Simulation summary

At the r²SCAN+U+rVV10 level, Cl9 Fe2 K3 in P-3m1 shows a m_e* (DOS) of 5.8 m_e, a N_c at room temperature of 3.5e+20 per cm³, a ΔE to next CB (same spin) of 0.05 eV, a hole eff. mass of 2.5 m_e, a m_dh* of 7.4 m_e and a N_v at room temperature of 5e+20 per cm³.

According to r²SCAN+U, MgZnMoO4 in Imma has a m_e* (DOS) of 5.2 m_e, a N_c at room temperature of 3e+20 per cm³, a ΔE to next CB (same spin) of 1.13 eV, a hole eff. mass of 2.2 m_e, a m_dh* of 2.3 m_e and a N_v at room temperature of 8.6e+19 per cm³.

At the DFT-r2SCAN level, K2 N6 U3 in C2/m shows a m_e* (DOS) of 23 m_e, a N_c at room temperature of 2.7e+21 per cm³, a ΔE to next CB (same spin) of 0.07 eV, a hole eff. mass of 32 m_e, a m_dh* of 28 m_e and a N_v at room temperature of 3.6e+21 per cm³.

At the r²SCAN+rVV10 level, Cs2Rb2CdP2 in R-3m shows a m_e* (DOS) of 0.31 m_e, a N_c at room temperature of 4.3e+18 per cm³, an energy separation between the two lowest conduction bands of 1.42 eV, a hole eff. mass of 1.6 m_e, a m_dh* of 3.2 m_e and a N_v at room temperature of 1.4e+20 per cm³.

At the DFT-r2SCAN level, Ba3CdPtO6 in R-3c shows a m_e* (DOS) of 2.5 m_e, a N_c at room temperature of 1e+20 per cm³, an energy separation between the two lowest conduction bands of 0.00 eV, a hole eff. mass of 2.5 m_e, a m_dh* of 5.3 m_e and a N_v at room temperature of 3.1e+20 per cm³.

According to DFT-r2SCAN, F6 Ga3 O6 Rb1 Se2 in P6_3mc has a m_e* (DOS) of 10 m_e, a N_c at room temperature of 8.5e+20 per cm³, an energy separation between the two lowest conduction bands of 0.00 eV, a hole eff. mass of 14 m_e, a m_dh* of 10 m_e and a N_v at room temperature of 8e+20 per cm³.

According to DFT-r2SCAN, Ga1 Hf2 Pd2 Sb1 in I-42d has a m_e* (DOS) of 0.77 m_e, a N_c at room temperature of 1.7e+19 per cm³, an energy separation between the two lowest conduction bands of 0.00 eV, a hole eff. mass of 0.70 m_e, a m_dh* of 2.7 m_e and a N_v at room temperature of 1.1e+20 per cm³.

At the r²SCAN+rVV10 level, C6H6BIO2 in P-1 shows a m_e* (DOS) of 3.3 m_e, a N_c at room temperature of 1.5e+20 per cm³, an energy separation between the two lowest conduction bands of 0.16 eV, a hole eff. mass of 5.5 m_e, a m_dh* of 5.1 m_e and a N_v at room temperature of 2.9e+20 per cm³.

At the DFT-r2SCAN level, Hf3 La4 O12 in P-1 shows a m_e* (DOS) of 1.2 m_e, a N_c at room temperature of 3.4e+19 per cm³, an energy separation between the two lowest conduction bands of 0.22 eV, a hole eff. mass of 4.9 m_e, a m_dh* of 8.3 m_e and a N_v at room temperature of 6e+20 per cm³.

At the DFT-r2SCAN level, Ag2 F3 in C2/c shows a m_e* (DOS) of 5.8 m_e, a N_c at room temperature of 3.5e+20 per cm³, a ΔE to next CB (same spin) of 0.00 eV, a hole eff. mass of 3.3 m_e, a m_dh* of 3.4 m_e and a N_v at room temperature of 1.6e+20 per cm³.

At the DFT-r2SCAN level, SrTiV2O8 in C2/m shows a m_e* (DOS) of 1.7 m_e, a N_c at room temperature of 5.4e+19 per cm³, an energy separation between the two lowest conduction bands of 0.46 eV, a hole eff. mass of 2.4 m_e, a m_dh* of 3.4 m_e and a N_v at room temperature of 1.6e+20 per cm³.

At the r²SCAN+rVV10 level, Au1 Cl6 Cs2 H1 in I4/mmm shows a m_e* (DOS) of 4.5 m_e, a N_c at room temperature of 2.4e+20 per cm³, an energy separation between the two lowest conduction bands of 4.07 eV, a hole eff. mass of 1.6 m_e, a m_dh* of 9.9 m_e and a N_v at room temperature of 7.8e+20 per cm³.

At the r²SCAN+rVV10 level, Cs1 Na2 P1 in Pmmn shows a m_e* (DOS) of 0.18 m_e, a N_c at room temperature of 1.9e+18 per cm³, an energy separation between the two lowest conduction bands of 0.55 eV, a hole eff. mass of 1.4 m_e, a m_dh* of 2.3 m_e and a N_v at room temperature of 8.7e+19 per cm³.

At the DFT-r2SCAN level, H1 Mo1 Na1 O5 Zn1 in Pnma shows a m_e* (DOS) of 3.8 m_e, a N_c at room temperature of 1.9e+20 per cm³, an energy separation between the two lowest conduction bands of 0.00 eV, a hole eff. mass of 2.9 m_e, a m_dh* of 8.3 m_e and a N_v at room temperature of 6e+20 per cm³.

According to r²SCAN+rVV10, Cl1 I2 Sb1 in Imm2 has a m_e* (DOS) of 1.5 m_e, a N_c at room temperature of 4.4e+19 per cm³, an energy separation between the two lowest conduction bands of 1.22 eV, a hole eff. mass of 1.0 m_e, a m_dh* of 3.9 m_e and a N_v at room temperature of 1.9e+20 per cm³.

At the r²SCAN+rVV10 level, Ag1 Ir1 Te2 in R-3m shows a m_e* (DOS) of 0.85 m_e, a N_c at room temperature of 2e+19 per cm³, an energy separation between the two lowest conduction bands of 2.25 eV, a hole eff. mass of 1.3 m_e, a m_dh* of 3.5 m_e and a N_v at room temperature of 1.6e+20 per cm³.

At the r²SCAN+rVV10 level, C14H14IN3 in P-1 shows a m_e* (DOS) of 4.6 m_e, a N_c at room temperature of 2.4e+20 per cm³, an energy separation between the two lowest conduction bands of 0.14 eV, a hole eff. mass of 11 m_e, a m_dh* of 15 m_e and a N_v at room temperature of 1.4e+21 per cm³.

At the r²SCAN+rVV10 level, Ce2 Se6 Tl3 Y1 in C2/m shows a m_e* (DOS) of 11 m_e, a N_c at room temperature of 9.3e+20 per cm³, a ΔE to next CB (same spin) of 0.00 eV, an energy of the opposite-spin conduction band minimum above the CBM of 0.35 eV, a m_dh* of 15 m_e and a N_v at room temperature of 1.4e+21 per cm³.

At the r²SCAN+U level, F6 Fr2 K1 Ni1 in I4/mmm shows a m_e* (DOS) of 6.5 m_e, a N_c at room temperature of 4.1e+20 per cm³, a ΔE to next CB (same spin) of 4.97 eV, an energy of the opposite-spin conduction band minimum above the CBM of 1.51 eV, a hole eff. mass of 5.6 m_e and a m_dh* of 10 m_e.

According to DFT-r2SCAN, F4 Np1 O2 Tl2 in C2/m has a m_e* (DOS) of 16 m_e, a N_c at room temperature of 1.6e+21 per cm³, a ΔE to next CB (same spin) of 0.04 eV, an energy of the opposite-spin conduction band minimum above the CBM of 0.21 eV, a m_dh* of 14 m_e and a N_v at room temperature of 1.3e+21 per cm³.

At the DFT-r2SCAN level, Ba3 Fe2 O5 Te1 in P4/mmm shows a m_e* (DOS) of 19 m_e, a N_c at room temperature of 2.1e+21 per cm³, a ΔE to next CB (same spin) of 0.00 eV, a hole eff. mass of 0.73 m_e, a m_dh* of 8.5 m_e and a N_v at room temperature of 6.2e+20 per cm³.

According to r²SCAN+U+rVV10, Br7 Cs3 Mn2 in I4/mmm has a m_e* (DOS) of 0.45 m_e, a N_c at room temperature of 7.6e+18 per cm³, a ΔE to next CB (same spin) of 0.14 eV, a hole eff. mass of 4.0 m_e, a m_dh* of 6.3 m_e and a N_v at room temperature of 4e+20 per cm³.

At the r²SCAN+U level, Al1 Mn1 O5 Si1 in Pnnm shows a m_e* (DOS) of 8.6 m_e, a N_c at room temperature of 6.3e+20 per cm³, a ΔE to next CB (same spin) of 0.00 eV, a hole eff. mass of 2.5 m_e, a m_dh* of 2.9 m_e and a N_v at room temperature of 1.2e+20 per cm³.

At the DFT-r2SCAN level, Be2 F6 Li1 Na1 in C2/c shows a m_e* (DOS) of 0.67 m_e, a N_c at room temperature of 1.4e+19 per cm³, an energy separation between the two lowest conduction bands of 2.85 eV, a hole eff. mass of 13 m_e, a m_dh* of 20 m_e and a N_v at room temperature of 2.2e+21 per cm³.

At the DFT-r2SCAN level, Na4SnGe2S6 in C2 shows a m_e* (DOS) of 1.3 m_e, a N_c at room temperature of 3.6e+19 per cm³, an energy separation between the two lowest conduction bands of 0.55 eV, a hole eff. mass of 2.8 m_e, a m_dh* of 6.7 m_e and a N_v at room temperature of 4.3e+20 per cm³.

At the DFT-r2SCAN level, Ag1 F6 Na1 Rb1 in C2 shows a m_e* (DOS) of 16 m_e, a N_c at room temperature of 1.7e+21 per cm³, an energy of the opposite-spin conduction band minimum above the CBM of 0.32 eV, a hole eff. mass of 41 m_e, a m_dh* of 15 m_e and a N_v at room temperature of 1.4e+21 per cm³.

At the r²SCAN+rVV10 level, C14H18BrClN2 in P-1 shows a m_e* (DOS) of 12 m_e, a N_c at room temperature of 1.1e+21 per cm³, an energy separation between the two lowest conduction bands of 0.08 eV, a m_dh* of 17 m_e, a N_v at room temperature of 1.7e+21 per cm³ and a ΔE(VB1–VB2) of 0.00 eV.

According to r²SCAN+U, Fe5 Na3 O9 in C2/c has a m_e* (DOS) of 17 m_e, a N_c at room temperature of 1.8e+21 per cm³, a ΔE to next CB (same spin) of 0.01 eV, a hole eff. mass of 12 m_e, a m_dh* of 8.0 m_e and a N_v at room temperature of 5.7e+20 per cm³.

According to DFT-r2SCAN, Ca2 Li1 Se4 Y1 in P2/m has a m_e* (DOS) of 0.68 m_e, a N_c at room temperature of 1.4e+19 per cm³, an energy separation between the two lowest conduction bands of 1.77 eV, a hole eff. mass of 0.93 m_e, a m_dh* of 1.5 m_e and a N_v at room temperature of 4.7e+19 per cm³.

At the DFT-r2SCAN level, Ba1 O7 Si2 Zn2 in Cmcm shows a m_e* (DOS) of 0.42 m_e, a N_c at room temperature of 6.9e+18 per cm³, an energy separation between the two lowest conduction bands of 2.06 eV, a hole eff. mass of 3.0 m_e, a m_dh* of 3.5 m_e and a N_v at room temperature of 1.6e+20 per cm³.

According to r²SCAN+U, Co1 Ge1 O6 Te1 in P-31c has a m_e* (DOS) of 0.35 m_e, a N_c at room temperature of 5.2e+18 per cm³, a ΔE to next CB (same spin) of 1.12 eV, a hole eff. mass of 7.8 m_e, a m_dh* of 13 m_e and a N_v at room temperature of 1.2e+21 per cm³.

At the r²SCAN+rVV10 level, FrK2Ag3Sb2 in R-3m shows a m_e* (DOS) of 0.28 m_e, a N_c at room temperature of 3.7e+18 per cm³, an energy separation between the two lowest conduction bands of 0.81 eV, a hole eff. mass of 0.65 m_e, a m_dh* of 4.0 m_e and a N_v at room temperature of 2e+20 per cm³.